Simulation summary

We ran rev-vdW-DF2//r2SCAN+rVV10 on the reaction [C4H9O3P]H* + MoO2Cl2 → [C4H9O3P]MoOCl2(OH)* at a full inhibitor layer of butylphosphonic acid (bound by BuPO3H2 → PC4H10O3* + ½ H2; 5.4 per nm²), less one molecule per cell, on bare Co(0001) (1.47 nm² cell) (remark: not checked against measurements) and found that its reaction energy from the separated reactants to the adsorbed products is -0.90 eV. We ran RPBE//r2SCAN+rVV10 on the reaction C6H9* + H2O → BuCCH + OH* at a full inhibitor layer of 1-hexyne (bound by BuCCH → C6H9* + ½ H2; 6.1 per nm²) on bare Cu(111) surface (1.48 nm² periodic slab model) (remark: r2SCAN+rVV10 missed its lab check on layers' densities and losses; other bonds change too) and found that its ΔE_rxn (separated reactants → separated products) is 0.15 eV and its gaseous product desorption energy is -1.28 eV. We ran optB88-vdW//r2SCAN+rVV10 on the reaction N-H* + Ru(tmm)(CO)3 → N-Ru(CO)3(tmm·H)* (Ru(tmm)(CO)3 = tricarbonyl(trimethylenemethane)ruthenium) on aminated m-HfO2(001) with 3.8 bridging NH2/nm² and 3.8 bridging OH/nm² (1.06 nm² periodic slab model) (remark: not checked against measurements; the slab has a lower form) and found that its reaction energy from the separated reactants to the adsorbed products is 0.05 eV. When the reaction O-[C3H9Si]* + Ni(dmap)2 → O-Ni(dmap)* + [C3H9Si]dmap (Ni(dmap)2 = bis(1-dimethylamino-2-propoxo)nickel) at a full inhibitor layer of (dimethylamino)trimethylsilane (bound by SiMe3(NMe2) + H* → SiC3H9* + C2H7N; 2.8 per nm²), less one molecule per cell, on a-SiO2 with an OH site density of 4.1 sites/nm² (1.45 nm² periodic slab model) is calculated with HSE06-D3(BJ)//r2SCAN+rVV10 (remark: not checked against measurements; its electronic state is in doubt; one patch of a glass that a learned potential made; the slab has a lower form), the reaction energy from the separated reactants to the adsorbed products is 1.29 eV. We ran optB88-vdW//r2SCAN+rVV10 on the reaction [C8H17O3P]H* + MoO2Cl2 → [C8H17O3P]MoOCl2(OH)* at a full inhibitor layer of octylphosphonic acid (bound by OctPO3H2 → PC8H18O3* + ½ H2; 5.0 per nm²) on bare TiN(100) (1.78 nm² cell) (remark: not checked against measurements) and found that its reaction energy from the separated reactants to the adsorbed products is -1.45 eV. When the reaction TiI4 → TiI3* + I* at a full inhibitor layer of aniline (bound by aniline → C6H6N* + ½ H2; 1.9 per nm²) on bare Ru(0001) surface (1.57 nm² periodic slab model) is calculated with optB88-vdW//r2SCAN+rVV10 (remark: not checked against measurements; other bonds change too; the inhibitors move aside, over an unknown barrier), the reaction energy from the separated reactants to the adsorbed products is -4.25 eV. When the reaction SiH3(NSi2H6) → SiH3(NSi2H6)* (between the inhibitors) at a full inhibitor layer of aniline (bound by aniline → C6H6N* + ½ H2; 2.7 per nm²) on bare W(110) surface (1.48 nm² periodic slab model) is calculated with optB88-vdW//r2SCAN+rVV10 (remark: not checked against measurements; the inhibitors move aside, over an unknown barrier), the reaction energy from the separated reactants to the adsorbed products is -1.80 eV.